Simulation summary

Rb4ClBr3 in Pm-3m, no. 221, -2.4% [110] uniaxial strain by r²SCAN -> volume per atom 40 Å³ per atom